Computed values

When C_N (next to 1 Al and 3 Ga) in InGaAlN3 (space group #156) (5.56% C substitution) is calculated with DFT (PBEsol), the calculated largest eigenvalue gap in the neighborhood of the Fermi level is 0.815 eV and the calculated HOMO-LUMO energy gap ΔEHL is 0.000 eV.
We ran r²SCAN+rVV10 on Al_Zn (next to 3 S and 1 Se) in Zn2SeS (space group #156) (substitution level 1/16) and found that its calculated largest eigenvalue gap in the neighborhood of the Fermi level is 1.907 eV and its calculated HOMO-LUMO energy gap ΔEHL is 0.000 eV.